molybdenum mononitride [P6_3/mmc], uniaxial ε_[1-100] = +2.4%, ε_⊥ = 0
functional: r2SCAN
remark: doubtful
energy relative to the unstrained cell: 10.89 meV/atom